Calculated properties

IGZO (InGaZnO4) (P2/m), Se_O defect, Ga and Zn ordered in rows, charge +2, on the O site with 2 Ga at 1.90 Å and 2 Zn at 1.99 to 2.34 Å, atom: O with 1 Se at 1.84 Å and 2 In at 2.16 to 2.48 Å, 1.8 Å from the defect by HSE06 ΔSCF on r2SCAN geometries (remark: such values missed their lab check) => O 1s core-level shift relative to the same site in the perfect crystal 1.92 eV, O 1s binding energy minus its site-averaged value in the defect-free lattice 1.69 eV
surface of dried amorphous SiO2, with exposed Si atoms under strain and 1.4 free OH per square nanometre, O atom (bonded to C and Si, and to Si of the surface) of intact adsorbed SiMe3(OMe), coverage 0.69 per nm² by PBEsol ΔSCF on r2SCAN+rVV10 geometries (remark: not checked against measurements; one small patch, and a learned potential made the glass; the surface is metastable, as it has a lower form) => core-level O 1s binding-energy shift (relative to O bonded to C and Si in gaseous SiMe3(OMe)) 2.39 eV
SiO2 on Si(001) (model 3), O atom (bonded to 2 Si at 1.63 to 1.65 Å with an angle of 129°; 1.6 Å from the defect's centre; 0.4 Å into the amorphous SiO2 from the interface) at a regular Si-Si bond with added 2 H (charge 0; 0.6 Å into the Si from the interface) in a stack by HSE06 ΔSCF (remark: atoms' shifts narrowly missed their lab check; one small model of the interface; atoms move off their sites; a lower structure may be missing) => O 1s chemical shift from the average binding energy in the bulk-like region of the amorphous SiO2 in the absence of the defect -0.83 eV
amorphous mixed oxide of indium, gallium and zinc in the atomic proportions 1:1:2, O atom (neighbours Zn at 1.90 Å (which has 4 O), Zn at 1.93 Å (4 O), In at 2.14 Å (5 O)), defect-free, quenched sample 5 by HSE06 ΔSCF on r2SCAN geometries (remark: not checked against measurements; a learned potential made the glass) => O 1s chemical shift in binding energy, referenced to the average of all O sites in the defect-free film -1.00 eV